Computed values

## ScTe2 [C2/m]
AM05 results
density of states within about 0.4 eV of the Fermi energy: 0.364 states/eV per atom

## Fe5Co [P-62m]
DFT-PBEsol results
density of states within about 0.4 eV of the Fermi energy: 1.366 states/eV per atom
highest zone-center phonon frequency of the computed cell: 349.1 cm⁻¹
mixing energy relative to Co and Fe in the P63/mmc structure: 20.65 meV per atom

## SnGe3 [Cm]
DFT-r2SCAN results
density of states within about 0.4 eV of the Fermi energy: 0.057 states/eV per atom

## TaAgAl [Imma]
DFT-HSE06 results
density of states within about 0.4 eV of the Fermi energy: 0.398 states/eV per atom

## Mg2MnRuAl2 [Cmmm]
optB86b-vdW results
density of states within about 0.4 eV of the Fermi energy: 0.608 states/eV per atom
spin polarisation of the electronic states near the Fermi level: -35.65 %
maximum site-projected spin moment: 2.645 μB

## MgMn5SSe5 [Cm]
DFT-PBEsol results
remark: not the ground state
density of states within about 0.4 eV of the Fermi energy: 0.507 states/eV per atom
spin polarisation of the electronic states near the Fermi level: -17.80 %
maximum site-projected spin moment: 4.129 μB

## MnFe3Au2C2 [Pm]
rev-vdW-DF2 results
density of states within about 0.4 eV of the Fermi energy: 0.722 states/eV per atom
spin polarisation of the electronic states near the Fermi level: -54.27 %
maximum site-projected spin moment: 2.508 μB

## La3SbBiAs [C2/c]
DFT-PBEsol results
density of states within about 0.4 eV of the Fermi energy: 0.219 states/eV per atom

## Ba2CoAgC [P4/mmm]
DFT-r2SCAN results
density of states within about 0.4 eV of the Fermi energy: 0.606 states/eV per atom
highest zone-center phonon frequency of the computed cell: 752.6 cm⁻¹

## Pb9Te2Se [C2/m]
DFT-PBEsol results
remark: doubtful: it relaxed to a cell whose proportions differ from the given one's by over 8%
density of states within about 0.4 eV of the Fermi energy: 0.501 states/eV per atom

## CaYbCo4Ge4 [Cmmm]
DFT-PBEsol results
remark: doubtful: it relaxed to a cell whose proportions differ from the given one's by over 8%
density of states within about 0.4 eV of the Fermi energy: 1.539 states/eV per atom
G_Hill: 70.15 GPa
polycrystalline Young's modulus (Hill): 175.7 GPa
highest zone-center phonon frequency of the computed cell: 310.0 cm⁻¹
YbCo2Ge2–CaCo2Ge2 mixing energy (I4/mmm endmembers as reference): 1.534 meV per atom
Poisson's ratio ν_H in the Hill approximation: 0.252

## Hf2ZrTa3Mn6 [Cmmm]
DFT-PBEsol results
remark: doubtful: it relaxed to a cell whose proportions differ from the given one's by over 8%
density of states within about 0.4 eV of the Fermi energy: 0.857 states/eV per atom
spin polarisation of the electronic states near the Fermi level: -15.76 %
G_Hill: 87.90 GPa
polycrystalline Young's modulus (Hill): 231.4 GPa
highest zone-center phonon frequency of the computed cell: 274.4 cm⁻¹
maximum site-projected spin moment: 0.266 μB